orthorhombic LaPSe (space group Pnma, #62) by r2SCAN+rVV10 => mean La Bader volume 20.9 Å³, mean P Bader volume 23.6 Å³, mean Se Bader volume 29.8 Å³
Ag3GaBr2F6 (space group C2/m) by DFT-r2SCAN => mean Ag Bader volume 17.0 Å³, mean Ga Bader volume 6.6 Å³, mean Br Bader volume 26.8 Å³, mean F Bader volume 14.2 Å³
cubic ZrAg2TeO6 (space group Fm-3m, #225) by DFT-r2SCAN => mean Ag Bader volume 17.6 Å³, mean Zr Bader volume 9.7 Å³, mean Te Bader volume 7.9 Å³, mean O Bader volume 12.2 Å³
monoclinic Tl3Cs2Sb (space group C2/c, #15) by DFT-r2SCAN => mean Cs Bader volume 44.4 Å³, mean Tl Bader volume 42.1 Å³, mean Sb Bader volume 48.2 Å³
tetragonal Au4Hf3 (space group I4/mmm, #139) by DFT-r2SCAN => mean Hf Bader volume 15.3 Å³, mean Au Bader volume 21.4 Å³
Pd2Zn3 (space group R-3m) by DFT-r2SCAN => mean Pd Bader volume 17.0 Å³, mean Zn Bader volume 12.1 Å³
Tm2Ni2In (space group Cmmm) by DFT-r2SCAN => mean Tm Bader volume 16.0 Å³, mean Ni Bader volume 17.7 Å³, mean In Bader volume 29.3 Å³
rhombohedral MgCa2N (space group R-3m, #166) by DFT-r2SCAN => mean Ca Bader volume 15.5 Å³, mean Mg Bader volume 44.3 Å³, mean N Bader volume 20.5 Å³
orthorhombic Cu3Ba2As4 (space group Ibam, #72) by DFT-r2SCAN => mean Ba Bader volume 26.0 Å³, mean Cu Bader volume 14.6 Å³, mean As Bader volume 26.0 Å³
triclinic C20H26N4O6 (space group P-1, #2) by r2SCAN+rVV10 => mean C Bader volume 9.5 Å³, mean H Bader volume 5.2 Å³, mean O Bader volume 17.1 Å³, mean N Bader volume 13.0 Å³
orthorhombic TaAuTl2S4 (space group Fddd, #70) by r2SCAN+rVV10 => mean Tl Bader volume 30.5 Å³, mean Au Bader volume 24.0 Å³, mean Ta Bader volume 13.4 Å³, mean S Bader volume 28.1 Å³
monoclinic PaScSr2S6 (space group P21/c, #14) by r2SCAN+rVV10 => mean Sr Bader volume 19.0 Å³, mean Sc Bader volume 10.1 Å³, mean Pa Bader volume 18.3 Å³, mean S Bader volume 29.8 Å³
tetragonal Al2Cu3Se6 (space group I-42d, #122) by DFT-r2SCAN => mean Cu Bader volume 14.4 Å³, mean Al Bader volume 6.5 Å³, mean Se Bader volume 31.4 Å³
tetragonal Au2Cu2ZrMg2Sc (space group P-4m2, #115) by DFT-r2SCAN => mean Sc Bader volume 11.2 Å³, mean Mg Bader volume 5.8 Å³, mean Zr Bader volume 14.4 Å³, mean Cu Bader volume 20.6 Å³, mean Au Bader volume 30.2 Å³
rhombohedral Zr6NS (space group R32, #155) by DFT-r2SCAN => mean Zr Bader volume 21.2 Å³, mean N Bader volume 12.5 Å³, mean S Bader volume 21.0 Å³
CsTlF3 (space group Fm-3m) by DFT-r2SCAN => mean Cs Bader volume 37.7 Å³, mean Tl Bader volume 20.7 Å³, mean F Bader volume 17.1 Å³
monoclinic ScNiSr3O6 (space group C2/c, #15) by r2SCAN+U => mean Sr Bader volume 15.9 Å³, mean Ni Bader volume 7.6 Å³, mean Sc Bader volume 8.9 Å³, mean O Bader volume 13.6 Å³
tetragonal Al5Rh2Zr (space group I4/mmm, #139) by DFT-r2SCAN => mean Zr Bader volume 16.7 Å³, mean Rh Bader volume 24.4 Å³, mean Al Bader volume 11.7 Å³
rhombohedral NpPbCa2O6 (space group R3, #146) by r2SCAN+U => mean Ca Bader volume 12.3 Å³, mean Pb Bader volume 22.0 Å³, mean Np Bader volume 14.4 Å³, mean O Bader volume 15.8 Å³
monoclinic Ru3U2Si5 (space group C2/c, #15) by DFT-r2SCAN => mean U Bader volume 19.6 Å³, mean Ru Bader volume 18.3 Å³, mean Si Bader volume 14.0 Å³
monoclinic MoErO4F (space group P21/c, #14) by DFT-r2SCAN => mean Er Bader volume 12.1 Å³, mean Mo Bader volume 10.2 Å³, mean O Bader volume 14.8 Å³, mean F Bader volume 13.6 Å³
Ta2PtAl3 (space group R-3m) by DFT-r2SCAN => mean Ta Bader volume 17.8 Å³, mean Pt Bader volume 31.5 Å³, mean Al Bader volume 8.5 Å³
triclinic C10H12N2O3S (space group P-1, #2) by r2SCAN+rVV10 => mean C Bader volume 9.8 Å³, mean H Bader volume 5.7 Å³, mean O Bader volume 15.8 Å³, mean N Bader volume 10.6 Å³, mean S Bader volume 25.1 Å³
orthorhombic Ga5Ir6Hf (space group Immm, #71) by DFT-r2SCAN => mean Hf Bader volume 11.2 Å³, mean Ir Bader volume 18.5 Å³, mean Ga Bader volume 10.3 Å³
orthorhombic Nb2BaXe5F22 (space group Fmmm, #69) by DFT-r2SCAN => mean Ba Bader volume 23.1 Å³, mean Nb Bader volume 8.5 Å³, mean Xe Bader volume 33.9 Å³, mean F Bader volume 16.1 Å³
tetragonal AlOs2V2 (space group I4/mmm, #139) by DFT-r2SCAN => mean V Bader volume 10.1 Å³, mean Os Bader volume 21.3 Å³, mean Al Bader volume 4.4 Å³
monoclinic CoLi2Cl4 (space group P2/m, #10) by r2SCAN+U => mean Li Bader volume 3.6 Å³, mean Co Bader volume 10.5 Å³, mean Cl Bader volume 28.8 Å³
FeTiRuO6 (space group P-31c) by r2SCAN+U => mean Fe Bader volume 7.8 Å³, mean Ti Bader volume 6.7 Å³, mean Ru Bader volume 9.7 Å³, mean O Bader volume 11.6 Å³
Cu2CoSn3S8 (space group R-3m) by DFT-r2SCAN => mean Cu Bader volume 14.6 Å³, mean Co Bader volume 10.5 Å³, mean Sn Bader volume 14.6 Å³, mean S Bader volume 23.5 Å³
hexagonal Ga3Pd2RhMg3 (space group P-62m, #189) by DFT-r2SCAN => mean Mg Bader volume 5.8 Å³, mean Rh Bader volume 22.1 Å³, mean Pd Bader volume 25.7 Å³, mean Ga Bader volume 17.8 Å³
trigonal Ca2CN2F2 (space group P-3m1, #164) by DFT-r2SCAN => mean Ca Bader volume 11.9 Å³, mean C Bader volume 7.7 Å³, mean N Bader volume 19.2 Å³, mean F Bader volume 14.4 Å³
monoclinic C20H14Cl2 (space group P21/c, #14) by r2SCAN+rVV10 => mean C Bader volume 10.0 Å³, mean H Bader volume 6.6 Å³, mean Cl Bader volume 31.9 Å³